Simulation summary

We ran ωB97M-V//ωB97X-D3(BJ) on the gas-phase reaction Hf(CH3O)3Cp + cyclo[OSiH2OSiH2OSiH2] → Hf(OSiH2OSiH2OSiH2OCH3)(CH3O)2Cp (second reactant: a molecular model of a siloxane ring of three Si; surface modeled: silica) (remark: not checked against measurements; the new group bends back onto the metal, which a surface may not allow; a species has a lower, rearranged form; the bond is only partly broken in the product) and found that its ΔGr at 1 bar and 100 °C is 8.9 kJ/mol.
We ran ωB97M-V//ωB97X-D3(BJ) on the gas-phase reaction HfCl4 + Si(OH)(OSiH3)3 → Hf(OH)Cl3 + SiCl(OSiH3)3 (second reactant: a molecular model of a lone silanol; surface modeled: silica) (remark: not checked against measurements) and found that its ΔGr at 1 bar and 100 °C is 17.5 kJ/mol, its ΔGr at 1 bar and 200 °C is 16.3 kJ/mol, its ΔGr at 1 bar and 300 °C is 15.0 kJ/mol and its ΔGr at 1 bar and 400 °C is 13.6 kJ/mol.
We ran ωB97M-V//ωB97X-D3(BJ) on the silyl-transfer reaction Nb(CH3O)5 + Si2H6 → Nb(CH3O)4(SiH3) + SiH3OCH3 in the gas phase (remark: not checked against measurements) and found that its ΔGr at 1 bar and 100 °C is 15.4 kJ/mol, its ΔGr at 1 bar and 200 °C is 14.3 kJ/mol, its ΔGr at 1 bar and 300 °C is 13.4 kJ/mol and its ΔGr at 1 bar and 400 °C is 12.5 kJ/mol.
We ran ωB97M-V//ωB97X-D3(BJ) on the gas-phase reaction MoOCl4 + Si(CH3)(OSiH3)3 → MoO(CH3)Cl3 + SiCl(OSiH3)3 (second reactant: a molecular model of a methyl; surface modeled: a low-k organosilicate) (remark: not checked against measurements) and found that its ΔGr at 1 bar and 100 °C is -20.2 kJ/mol, its ΔGr at 1 bar and 200 °C is -21.9 kJ/mol, its ΔGr at 1 bar and 300 °C is -23.5 kJ/mol and its ΔGr at 1 bar and 400 °C is -25.0 kJ/mol.
We ran ωB97M-V//ωB97X-D3(BJ) on the gas-phase reaction WCl5 + SiH3NHSiH3 → W(N(SiH3)2)Cl4 + HCl (second reactant: a molecular model of an imide bridge; surface modeled: silicon nitride) (remark: not checked against measurements; strong spin-orbit coupling is left out) and found that its ΔGr at 1 bar and 100 °C is -10.7 kJ/mol, its ΔGr at 1 bar and 200 °C is -7.7 kJ/mol, its ΔGr at 1 bar and 300 °C is -5.0 kJ/mol and its ΔGr at 1 bar and 400 °C is -2.4 kJ/mol.